Calculated properties

We ran DFT-HSE06 on the P_O defect (4-fold site) in La4Ti3O12 in R-3 (1 of 24 replaced) and found that its substitutional energy is 6.4 eV.
When RuCu3O6 in R-3 is calculated with PBEsol+DMFT, the maximum PM-phase persistent d-shell moment is 1.625 μB and the max. instantaneous d moment is 2.250 μB.
We ran DFT-HSE06 on the neutral V_P defect (site 1 of 2) in La6As2P3Se in P-1 (36-atom host supercell) and found that its N(E) within ~0.4 eV of EF is 0.255 states/eV per atom.
When a (100)-cut slab of Hf4Se (approx. thickness 8 Å, Sn instead of the outermost Hf) is calculated with DFT-PBEsol, the N(E) within ~0.2 eV of EF is 0.999 states/eV per atom.